Q: What does r2SCAN ΔSCF on r2SCAN+rVV10 geometries give for a surface Hf atom (bonded to 6 O, and to O of the adsorbate; 2.3 Å below the adsorbate-free surface's top heavy atom; one of 2 alike) beside intact adsorbed acetone on amorphous HfO2 with a surface OH density of 6.7 nm⁻² (adsorption density 0.84 nm⁻²) (remark: its lab check passed, but had no case like this; one small patch, and a learned potential made the glass; a bond of the surface opens; less sure for a transition metal in a compound)?
A: The Hf 4f7/2 binding energy shift relative to the substrate peak is 0.39 eV, the initial-state Hf 4f7/2 chemical shift referenced to the substrate signal is 0.22 eV and the Hf 4f7/2 final-state shift vs. the substrate line is 0.17 eV.